DFT results

Compound; Space group; Case; Method; Remark; Result
GaN; -; (110) film, around 8 angstroms thick, outermost gallium swapped out for indium; PBEsol+SOC; doubtful; work function φ 3.87 eV
monoclinic Ti3Se4; C2/m; (110)-oriented surface, thickness t = 13.3 Å; HISS; doubtful: it includes the strain energy of another functional's geometry; surface energy σ 0.64 J/m2